r2SCAN+rVV10 gives HBr adsorbed on bare Au(111) (coverage 0.86 per nm², intact) (remark: the real surface's reconstruction is left out) a shortest H-Au bond length between adsorbate and surface of 2.17 Å and a largest change in d(Br–H) from the free to the adsorbed molecule of 0.049 Å.